crystal; symmetry; method; volume [Å³ per atom]
Ba2FeTaO6; Fm-3m; r2SCAN+U; 13.4